Relaxed structures from a DFT study of these cases:
- interstitial P in VSi2 (P6222)
- off-center P on V's site in VSi2 (P6222)
- P on Si's site in VSi2 (P6222)
- P on Si's site near Si on V's site in VSi2 (P6222)

They can include metastable forms and reference structures, such as a clean host or a free molecule. Learned potentials proposed many of the starting structures, and made any amorphous part.

A periodic cell (PSi162V80), relaxed in r2SCAN:
243
Lattice="13.5865 0 0 -6.7932 11.7662 0 0 0 18.989" pbc="T T T"
Si 1.117 0.635 1.037
Si 10.092 3.304 1.043
Si 9.962 0.522 1.055
Si 5.616 0.64 1.054
Si 12.077 1.743 1.055
V 7.893 1.945 1.057
V 3.386 1.986 1.053
P 1.257 3.341 1.055
Si 5.681 3.278 1.054
Si -1.156 4.573 1.072
Si 3.393 4.574 1.055
Si 7.874 4.561 1.058
V 1.149 5.862 1.057
V 5.665 5.886 1.055
V 10.199 5.852 1.054
Si -1.106 7.191 1.056
Si 3.415 7.203 1.056
Si 7.946 7.203 1.055
Si -3.425 8.482 1.055
Si 1.098 8.466 1.055
Si 5.623 8.46 1.051
V -1.153 9.793 1.055
V 3.367 9.785 1.052
V 7.903 9.828 1.056
Si 5.643 11.01 1.067
Si -3.383 11.135 1.054
Si 1.07 11.077 1.055
V 11.298 0.046 3.128
V 0.039 3.916 3.144
V 2.24 0.029 3.153
V 6.774 0 3.171
Si -0.014 1.346 3.19
Si 4.524 1.284 3.165
Si 9.03 1.291 3.184
Si 6.782 2.649 3.172
Si 2.279 2.656 3.188
Si 11.318 2.659 3.226
V 4.531 3.928 3.163
V 9.058 3.921 3.172
Si -2.254 5.21 3.173
Si 2.285 5.216 3.178
Si 6.79 5.204 3.172
Si 0.005 6.564 3.165
Si 4.532 6.573 3.167
Si 9.056 6.569 3.165
V -2.268 7.847 3.163
V 2.262 7.849 3.165
V 6.791 7.85 3.163
Si -4.536 9.13 3.163
Si -0.01 9.119 3.168
Si 4.522 9.126 3.165
Si -2.277 10.495 3.167
Si 2.245 10.494 3.163
Si 6.775 10.513 3.174
Si 3.415 0.645 5.275
Si 7.938 0.636 5.282
Si 12.469 0.642 5.278
V 1.139 1.968 5.288
V 5.657 1.963 5.279
V 10.183 1.963 5.287
Si -1.132 3.293 5.297
Si 3.382 3.291 5.286
Si 7.897 3.284 5.281
Si 1.162 4.567 5.275
Si 5.687 4.564 5.28
Si 10.218 4.558 5.28
V -1.132 5.886 5.279
V 3.4 5.889 5.279
V 7.927 5.884 5.275
Si -3.424 7.209 5.275
Si 1.105 7.209 5.277
Si 5.637 7.212 5.276
Si -1.112 8.483 5.275
Si 3.42 8.488 5.276
Si 7.947 8.489 5.273
V -3.405 9.81 5.273
V 1.13 9.807 5.274
V 5.66 9.812 5.273
Si -5.69 11.142 5.275
Si -1.168 11.129 5.278
Si 3.369 11.134 5.268
Si 1.103 0.642 7.389
Si 5.632 0.64 7.387
Si 10.159 0.638 7.387
V -1.133 1.963 7.393
V 3.396 1.963 7.389
V 7.924 1.962 7.389
Si 1.161 3.289 7.389
Si 5.688 3.285 7.388
Si 10.216 3.285 7.39
Si -1.159 4.567 7.392
Si 3.372 4.566 7.39
Si 7.9 4.564 7.386
V -3.397 5.886 7.384
V 1.133 5.887 7.386
V 5.661 5.888 7.386
Si -1.107 7.209 7.386
Si 3.423 7.211 7.386
Si 7.95 7.208 7.385
Si -3.424 8.487 7.385
Si 1.105 8.486 7.385
Si 5.635 8.488 7.384
V -5.663 9.809 7.382
V -1.134 9.806 7.385
V 3.395 9.81 7.384
Si -3.373 11.13 7.385
Si 1.156 11.127 7.387
Si 5.685 11.131 7.386
V 2.264 0.001 9.495
V 6.792 0.001 9.495
V 11.321 0.001 9.494
Si 0 1.278 9.496
Si 4.529 1.278 9.496
Si 9.057 1.278 9.496
Si 2.265 2.646 9.496
Si 6.793 2.646 9.497
Si 11.321 2.646 9.497
V 0 3.924 9.495
V 4.529 3.924 9.496
V 9.057 3.923 9.496
Si -2.267 5.202 9.497
Si 2.264 5.202 9.496
Si 6.793 5.201 9.495
Si -0.001 6.569 9.495
Si 4.529 6.569 9.494
Si 9.057 6.568 9.494
V -2.266 7.846 9.495
V 2.264 7.846 9.494
V 6.793 7.845 9.494
Si -4.531 9.123 9.494
Si -0.001 9.123 9.495
Si 4.528 9.123 9.493
Si -2.266 10.49 9.494
Si 2.264 10.489 9.495
Si 6.792 10.489 9.493
Si 3.424 0.637 11.604
Si 7.951 0.638 11.604
Si 12.481 0.637 11.602
V 1.134 1.96 11.603
V 5.662 1.96 11.605
V 10.19 1.96 11.604
Si -1.157 3.283 11.603
Si 3.373 3.282 11.603
Si 7.9 3.282 11.606
Si 1.159 4.56 11.603
Si 5.689 4.56 11.604
Si 10.216 4.56 11.606
V -1.131 5.882 11.604
V 3.398 5.883 11.603
V 7.926 5.882 11.604
Si -3.422 7.203 11.605
Si 1.107 7.205 11.603
Si 5.637 7.205 11.604
Si -1.106 8.481 11.605
Si 3.423 8.482 11.602
Si 7.952 8.481 11.605
V -3.396 9.803 11.604
V 1.132 9.804 11.604
V 5.662 9.804 11.603
Si -5.686 11.124 11.602
Si -1.158 11.126 11.604
Si 3.371 11.126 11.603
Si 1.111 0.635 13.707
Si 5.637 0.636 13.714
Si 10.161 0.635 13.712
V -1.131 1.959 13.706
V 3.4 1.96 13.713
V 7.929 1.958 13.715
Si 1.165 3.283 13.71
Si 5.692 3.281 13.713
Si 10.218 3.28 13.713
Si -1.157 4.557 13.71
Si 3.376 4.559 13.709
Si 7.904 4.558 13.715
V -3.394 5.88 13.717
V 1.134 5.881 13.71
V 5.665 5.881 13.713
Si -1.105 7.202 13.714
Si 3.425 7.206 13.711
Si 7.953 7.203 13.714
Si -3.419 8.48 13.714
Si 1.106 8.48 13.712
Si 5.638 8.482 13.713
V -5.658 9.804 13.715
V -1.132 9.803 13.714
V 3.397 9.803 13.71
Si -3.368 11.125 13.713
Si 1.157 11.126 13.712
Si 5.688 11.127 13.709
V 2.267 -0.001 15.82
Si 0.021 1.295 15.802
Si 4.532 1.274 15.822
Si 9.063 1.272 15.831
Si 2.272 2.645 15.824
Si 6.797 2.64 15.823
Si 11.32 2.634 15.821
V 0.01 3.925 15.81
V 4.536 3.922 15.819
V 9.063 3.918 15.826
Si -2.253 5.19 15.824
Si 2.277 5.206 15.812
Si 6.799 5.198 15.823
Si 0.001 6.557 15.824
Si 4.532 6.565 15.819
Si 9.061 6.56 15.826
V -2.264 7.834 15.826
V 2.264 7.84 15.819
V 6.795 7.846 15.824
Si -4.526 9.118 15.824
Si -0.004 9.113 15.821
Si 4.528 9.119 15.818
Si -2.267 10.483 15.824
Si 2.255 10.479 15.817
Si 6.792 10.492 15.819
V 0 11.764 15.825
V 4.527 11.759 15.812
Si 3.423 0.644 17.934
Si 7.946 0.619 17.935
Si 12.49 0.628 17.873
V 5.664 1.957 17.934
Si -1.106 3.237 17.909
Si 3.395 3.293 17.921
Si 7.901 3.275 17.934
Si 10.227 4.533 17.925
Si 1.176 4.568 17.911
Si 5.694 4.561 17.932
V -1.119 5.848 17.946
V 3.403 5.882 17.936
V 7.929 5.878 17.936
Si -3.418 7.195 17.936
Si 1.11 7.198 17.934
Si 5.637 7.201 17.926
Si -1.107 8.469 17.932
Si 3.42 8.471 17.927
Si 7.952 8.48 17.934
V -3.396 9.801 17.936
V 1.122 9.788 17.928
V 5.66 9.806 17.927
Si -5.672 11.131 17.926
Si -1.166 11.12 17.931
Si 3.369 11.097 17.914
V 10.218 1.917 17.971
V 1.147 1.998 17.955

A periodic cell (PSi162V80), relaxed in r2SCAN:
243
Lattice="13.5865 0 0 -6.7932 11.7662 0 0 0 18.989" pbc="T T T"
Si 1.129 0.673 1.024
Si 12.003 1.753 0.991
Si 1.204 3.313 1.048
Si 10.07 3.323 1.037
Si 9.941 0.513 1.054
Si 5.612 0.638 1.056
V 7.884 1.943 1.057
V 3.397 1.964 1.059
Si 5.673 3.276 1.055
Si -1.115 4.555 1.09
Si 3.373 4.563 1.055
Si 7.862 4.564 1.06
V 1.14 5.883 1.054
V 5.656 5.883 1.055
V 10.201 5.854 1.054
Si -1.11 7.187 1.059
Si 3.412 7.201 1.054
Si 7.947 7.205 1.056
Si -3.424 8.481 1.055
Si 1.095 8.464 1.052
Si 5.622 8.466 1.053
V -5.679 9.837 1.062
V -1.157 9.792 1.056
V 3.369 9.788 1.052
Si 5.662 11.032 1.058
Si -3.387 11.131 1.058
Si 1.06 11.072 1.054
V 11.328 0.077 3.116
V 2.229 0.037 3.164
V 6.776 -0.001 3.172
Si 4.527 1.282 3.171
Si 9.03 1.297 3.184
P 0.02 1.36 3.231
Si 2.306 2.683 3.168
Si 6.782 2.652 3.172
Si 11.309 2.671 3.209
V 0.025 3.884 3.208
V 4.535 3.936 3.17
V 9.059 3.926 3.173
Si -2.254 5.207 3.174
Si 2.267 5.213 3.168
Si 6.788 5.208 3.175
Si 0.001 6.568 3.171
Si 4.528 6.575 3.168
Si 9.055 6.567 3.166
V -2.269 7.847 3.165
V 2.262 7.851 3.165
V 6.791 7.85 3.163
Si -4.532 9.128 3.165
Si -0.01 9.119 3.168
Si 4.521 9.129 3.163
Si -2.275 10.494 3.169
Si 2.247 10.498 3.159
Si 6.781 10.481 3.175
Si 3.419 0.642 5.275
Si 7.942 0.637 5.282
Si 12.469 0.641 5.297
V 1.133 1.961 5.26
V 5.658 1.962 5.28
V 10.188 1.963 5.284
Si -1.162 3.304 5.315
Si 3.385 3.289 5.287
Si 7.897 3.285 5.281
Si 1.167 4.567 5.282
Si 5.688 4.565 5.282
Si 10.213 4.562 5.282
V -1.132 5.885 5.282
V 3.397 5.889 5.277
V 7.926 5.885 5.277
Si -3.424 7.209 5.277
Si 1.106 7.21 5.278
Si 5.636 7.213 5.275
Si -1.111 8.484 5.276
Si 3.421 8.491 5.275
Si 7.947 8.486 5.274
V -3.403 9.809 5.275
V 1.134 9.809 5.272
V 5.659 9.82 5.27
Si -5.684 11.124 5.288
Si -1.165 11.128 5.279
Si 3.374 11.138 5.259
Si 1.106 0.645 7.388
Si 5.634 0.64 7.387
Si 10.161 0.638 7.385
V -1.133 1.963 7.396
V 3.398 1.962 7.388
V 7.925 1.963 7.388
Si 1.16 3.285 7.386
Si 5.688 3.285 7.388
Si 10.215 3.284 7.391
Si -1.157 4.571 7.399
Si 3.372 4.566 7.389
Si 7.9 4.564 7.388
V -3.397 5.887 7.387
V 1.133 5.886 7.387
V 5.662 5.889 7.386
Si -1.107 7.212 7.387
Si 3.424 7.211 7.385
Si 7.951 7.208 7.386
Si -3.423 8.487 7.386
Si 1.106 8.488 7.385
Si 5.635 8.488 7.383
V -5.662 9.809 7.385
V -1.133 9.806 7.386
V 3.396 9.811 7.383
Si -3.372 11.13 7.385
Si 1.159 11.128 7.386
Si 5.685 11.127 7.393
V 2.264 0.001 9.494
V 6.793 0.001 9.495
V 11.321 0.002 9.495
Si 0.001 1.278 9.496
Si 4.53 1.278 9.495
Si 9.057 1.278 9.495
Si 2.266 2.646 9.495
Si 6.794 2.646 9.497
Si 11.32 2.647 9.497
V 0.001 3.924 9.495
V 4.529 3.923 9.495
V 9.057 3.924 9.497
Si -2.268 5.202 9.5
Si 2.265 5.201 9.495
Si 6.793 5.202 9.495
Si 0 6.569 9.495
Si 4.529 6.569 9.494
Si 9.057 6.569 9.496
V -2.265 7.846 9.495
V 2.264 7.846 9.494
V 6.793 7.846 9.495
Si -4.53 9.123 9.495
Si -0.001 9.123 9.495
Si 4.528 9.123 9.493
Si -2.265 10.49 9.494
Si 2.264 10.489 9.494
Si 6.793 10.489 9.495
Si 3.425 0.636 11.602
Si 7.952 0.638 11.603
Si 12.481 0.637 11.601
V 1.134 1.96 11.601
V 5.662 1.96 11.604
V 10.19 1.96 11.604
Si -1.157 3.284 11.601
Si 3.373 3.283 11.602
Si 7.9 3.282 11.606
Si 1.16 4.562 11.602
Si 5.688 4.56 11.604
Si 10.215 4.559 11.607
V -1.131 5.883 11.604
V 3.398 5.883 11.602
V 7.926 5.882 11.605
Si -3.422 7.203 11.606
Si 1.108 7.206 11.603
Si 5.636 7.204 11.604
Si -1.106 8.481 11.605
Si 3.423 8.482 11.602
Si 7.952 8.481 11.605
V -3.395 9.803 11.604
V 1.133 9.804 11.603
V 5.662 9.804 11.602
Si -5.685 11.123 11.6
Si -1.157 11.126 11.604
Si 3.371 11.126 11.603
Si 1.113 0.634 13.701
Si 5.638 0.636 13.713
Si 10.159 0.635 13.711
V -1.133 1.96 13.701
V 3.401 1.959 13.709
V 7.928 1.958 13.714
Si 1.165 3.283 13.705
Si 5.691 3.282 13.713
Si 10.217 3.28 13.714
Si -1.158 4.557 13.707
Si 3.376 4.56 13.71
Si 7.903 4.558 13.716
V -3.395 5.88 13.717
V 1.134 5.882 13.709
V 5.665 5.881 13.713
Si -1.106 7.202 13.714
Si 3.425 7.205 13.711
Si 7.953 7.203 13.715
Si -3.42 8.48 13.714
Si 1.106 8.48 13.712
Si 5.637 8.482 13.712
V -5.658 9.803 13.713
V -1.132 9.803 13.713
V 3.397 9.803 13.71
Si -3.366 11.124 13.711
Si 1.157 11.127 13.711
Si 5.688 11.127 13.707
Si 0.019 1.292 15.784
Si 4.532 1.274 15.82
Si 9.064 1.274 15.831
Si 6.797 2.64 15.824
Si 11.321 2.634 15.822
Si 2.278 2.65 15.813
V 0.011 3.924 15.803
V 4.535 3.922 15.821
V 9.062 3.918 15.826
Si -2.254 5.189 15.822
Si 2.273 5.204 15.816
Si 6.798 5.198 15.825
Si -0.001 6.557 15.824
Si 4.532 6.565 15.819
Si 9.059 6.559 15.826
V -2.266 7.834 15.825
V 2.263 7.839 15.819
V 6.794 7.846 15.824
Si -4.527 9.116 15.824
Si -0.005 9.112 15.821
Si 4.528 9.119 15.818
Si -2.267 10.483 15.823
Si 2.255 10.479 15.816
Si 6.792 10.49 15.817
V -4.528 11.764 15.815
V 0 11.764 15.825
V 4.525 11.758 15.809
Si 3.422 0.639 17.929
Si 7.946 0.619 17.936
Si 12.501 0.621 17.855
V 1.145 1.972 17.902
V 5.662 1.956 17.933
Si -1.086 3.245 17.903
Si 3.377 3.283 17.932
Si 7.898 3.277 17.936
Si 10.229 4.537 17.921
Si 1.173 4.558 17.922
Si 5.69 4.558 17.932
V -1.124 5.848 17.948
V 3.406 5.882 17.931
V 7.928 5.879 17.938
Si -3.421 7.195 17.936
Si 1.108 7.195 17.93
Si 5.637 7.202 17.927
Si -1.108 8.468 17.933
Si 3.42 8.472 17.927
Si 7.951 8.482 17.936
V -3.396 9.798 17.935
V 1.121 9.789 17.927
V 5.662 9.809 17.93
Si -5.669 11.13 17.926
Si -1.167 11.118 17.931
Si 3.37 11.094 17.912
V 10.224 1.919 17.982

A periodic cell (PSi162V80), relaxed in r2SCAN:
243
Lattice="13.5865 0 0 -6.7932 11.7662 0 0 0 18.989" pbc="T T T"
P 1.247 0.569 1.038
Si 10.192 3.257 1.022
Si 7.912 4.558 1.05
Si -3.308 11.112 1.046
Si 5.652 0.647 1.052
Si 10.126 0.635 1.051
V 3.397 1.948 1.054
V 7.917 1.956 1.056
Si -0.713 2.148 1.061
Si 5.707 3.284 1.056
Si 1.359 3.426 1.064
Si 3.463 4.611 1.057
Si -1.141 4.657 1.062
V -3.38 5.863 1.056
V 1.161 5.901 1.052
V 5.681 5.897 1.054
Si -1.091 7.223 1.051
Si 3.435 7.225 1.054
Si 7.954 7.207 1.058
Si -3.415 8.482 1.052
Si 1.12 8.491 1.055
Si 5.643 8.499 1.058
V -1.119 9.805 1.055
V 3.395 9.813 1.052
V -5.663 9.867 1.053
Si 1.162 11.13 1.054
Si 5.638 11.121 1.083
V 2.26 0.007 3.137
V 0.017 3.86 3.119
V 11.31 0.001 3.194
Si -0.007 1.255 3.25
Si 4.54 1.275 3.166
Si 9.051 1.265 3.172
Si 2.298 2.644 3.192
Si 6.798 2.641 3.169
Si 11.314 2.565 3.181
V 4.547 3.924 3.172
V 9.076 3.902 3.153
Si -2.25 5.175 3.173
Si 2.282 5.196 3.164
Si 6.804 5.196 3.166
Si 0.005 6.56 3.163
Si 4.54 6.569 3.169
Si 9.065 6.561 3.165
V -2.262 7.839 3.16
V 2.268 7.84 3.166
V 6.799 7.841 3.165
Si -4.526 9.122 3.16
Si 0.004 9.114 3.167
Si 4.528 9.122 3.171
Si -2.256 10.481 3.174
Si 2.262 10.485 3.167
Si 6.781 10.469 3.185
V -0.005 11.758 3.166
Si 3.424 0.636 5.273
Si 7.944 0.634 5.28
Si 12.457 0.628 5.316
V 1.142 1.959 5.288
V 5.664 1.958 5.278
V 10.18 1.953 5.293
Si -1.153 3.275 5.274
Si 3.385 3.287 5.286
Si 7.906 3.279 5.276
Si 10.218 4.546 5.275
Si 1.155 4.551 5.266
Si 5.697 4.56 5.278
V -1.132 5.875 5.272
V 3.397 5.881 5.275
V 7.934 5.879 5.274
Si -3.415 7.2 5.272
Si 1.108 7.198 5.275
Si 5.641 7.206 5.276
Si -1.107 8.477 5.274
Si 3.423 8.478 5.28
Si 7.958 8.48 5.274
V -3.397 9.804 5.274
V 1.131 9.799 5.277
V 5.665 9.803 5.285
Si -5.679 11.13 5.279
Si -1.158 11.125 5.28
Si 3.36 11.12 5.284
Si 1.107 0.637 7.391
Si 5.633 0.637 7.387
Si 10.161 0.633 7.393
V -1.132 1.96 7.396
V 3.398 1.959 7.387
V 7.925 1.958 7.389
Si 1.163 3.284 7.388
Si 5.689 3.282 7.386
Si 10.218 3.281 7.39
Si -1.156 4.556 7.384
Si 3.371 4.561 7.389
Si 7.901 4.559 7.384
V -3.395 5.88 7.381
V 1.133 5.878 7.384
V 5.662 5.881 7.386
Si -1.106 7.2 7.383
Si 3.423 7.201 7.386
Si 7.952 7.201 7.385
Si -3.422 8.48 7.384
Si 1.106 8.478 7.385
Si 5.636 8.477 7.388
V -1.133 9.801 7.384
V 3.396 9.8 7.389
V 7.926 9.801 7.385
Si -3.37 11.125 7.385
Si 1.156 11.123 7.387
Si 5.689 11.118 7.399
Si 0.002 1.276 9.498
Si 4.528 1.276 9.496
Si 9.056 1.277 9.496
Si 2.265 2.643 9.496
Si 6.792 2.644 9.495
Si 11.322 2.644 9.497
V 0.001 3.921 9.495
V 4.529 3.921 9.495
V 9.057 3.921 9.494
Si -2.263 5.199 9.492
Si 2.264 5.199 9.496
Si 6.794 5.199 9.494
Si 0.001 6.565 9.493
Si 4.529 6.565 9.496
Si 9.059 6.565 9.493
V -2.264 7.843 9.494
V 2.265 7.843 9.495
V 6.795 7.842 9.496
Si -4.527 9.119 9.494
Si 0 9.119 9.494
Si 4.53 9.119 9.497
Si -2.265 10.487 9.494
Si 2.263 10.487 9.495
Si 6.797 10.485 9.5
V -4.528 11.765 9.496
V -0.001 11.765 9.495
V 4.529 11.764 9.497
Si 3.422 0.641 11.607
Si 7.949 0.639 11.603
Si 12.479 0.64 11.602
V 1.131 1.962 11.606
V 5.659 1.962 11.604
V 10.188 1.963 11.603
Si -1.159 3.285 11.603
Si 3.37 3.284 11.605
Si 7.897 3.286 11.602
Si 1.157 4.561 11.605
Si 5.685 4.563 11.604
Si 10.215 4.565 11.6
V -1.133 5.884 11.602
V 3.396 5.884 11.605
V 7.924 5.886 11.603
Si -3.424 7.208 11.604
Si 1.105 7.205 11.603
Si 5.635 7.207 11.605
Si -1.108 8.484 11.603
Si 3.421 8.483 11.604
Si 7.951 8.486 11.605
V -3.398 9.807 11.604
V 1.13 9.805 11.603
V 5.66 9.806 11.606
Si -5.686 11.13 11.608
Si -1.161 11.128 11.603
Si 3.369 11.127 11.603
Si 1.103 0.643 13.718
Si 5.63 0.64 13.711
Si 10.158 0.64 13.707
V -1.132 1.961 13.706
V 3.392 1.965 13.717
V 7.92 1.964 13.709
Si 1.16 3.286 13.716
Si 5.681 3.287 13.713
Si 10.209 3.288 13.703
Si -1.159 4.561 13.71
Si 3.37 4.561 13.714
Si 7.893 4.565 13.711
V 1.131 5.884 13.713
V 5.659 5.886 13.713
V 10.186 5.886 13.713
Si -1.109 7.207 13.712
Si 3.422 7.208 13.714
Si 7.947 7.209 13.714
Si -3.425 8.486 13.714
Si 1.105 8.482 13.711
Si 5.633 8.486 13.715
V -5.663 9.809 13.717
V -1.136 9.807 13.713
V 3.395 9.807 13.711
Si -3.375 11.131 13.716
Si 1.154 11.128 13.71
Si 5.684 11.133 13.709
V 2.26 0.004 15.83
V 6.787 0 15.819
V 11.314 0.001 15.811
Si 0.001 1.289 15.834
Si 4.528 1.285 15.818
Si 9.042 1.273 15.81
Si 2.252 2.642 15.842
Si 6.788 2.649 15.818
Si 11.304 2.636 15.79
V -0.001 3.928 15.818
V 4.524 3.922 15.828
V 9.053 3.926 15.814
Si -2.266 5.2 15.818
Si 2.271 5.206 15.82
Si 6.793 5.205 15.823
Si 0 6.568 15.819
Si 4.532 6.575 15.823
Si 9.055 6.574 15.822
V -2.266 7.844 15.823
V 2.265 7.849 15.821
V 6.794 7.855 15.826
Si -4.532 9.131 15.826
Si -0.002 9.123 15.818
Si 4.529 9.13 15.826
Si -2.269 10.491 15.823
Si 2.257 10.485 15.818
Si 6.78 10.497 15.817
Si 3.451 0.635 17.923
Si 7.944 0.639 17.93
Si 12.397 0.694 17.925
V 5.66 1.966 17.932
V 10.164 1.956 17.892
Si -1.187 3.291 17.882
Si 3.374 3.297 17.943
Si 7.896 3.284 17.926
Si 1.153 4.589 17.914
Si 5.692 4.569 17.932
Si 10.195 4.563 17.924
V -1.134 5.881 17.927
V 3.405 5.895 17.93
V 7.922 5.895 17.934
Si -3.423 7.209 17.932
Si 1.109 7.216 17.929
Si 5.637 7.221 17.933
Si -1.106 8.485 17.926
Si 3.42 8.494 17.931
Si 7.95 8.493 17.94
V -3.398 9.808 17.935
V 1.124 9.805 17.93
V 5.658 9.842 17.95
Si -5.699 11.145 17.906
Si -1.152 11.125 17.931
Si 3.353 11.136 17.925
V 1.101 1.982 18.026
